[DFT (r2SCAN)] WC₂ (space group R-3m), in the WB₂ lattice: lowest zone-centre optic mode frequency (negative when imaginary) = -895.1 cm^-1
[DFT-PBEsol] LiPtGa (space group P6₃/mmc): lowest zone-centre optic mode frequency (negative when imaginary) = -63.48 cm^-1
[PET-MAD-S 1.6 (machine-learned potential)] TaAg2Cu3 (space group P4mm), at 16 GPa: lowest zone-centre optic mode frequency (negative when imaginary) = 92.93 cm^-1
[EAM (force field)] MgTaPd₆ (space group P4/mmm): lowest zone-centre optic mode frequency (negative when imaginary) = 83.10 cm^-1